Simulation summary

Within RPBE//rev-vdW-DF2, the reaction CH2NH2* → CHNH2* + H* on Si-terminated C49-TiSi2(021) (axes a < c < b) is found to have an activation barrier relative to the adsorbed reactant of 1.47 eV.
the reaction Ru(cymene)(chd)* → Ru(cymene)* + chd* on Ru(0001) precovered with 5.0 H per nm² (1.59 nm² cell, chd: 1,3-cyclohexadiene, cymene: p-cymene) was studied in RPBE//rev-vdW-DF2 (remark: the search may have missed a lower arrangement of the layer; the path may rise further; only an estimate, as no saddle converged; the reactant is unbound in this method, so this means little), where its activation barrier relative to the adsorbed reactant equals 1.03 eV.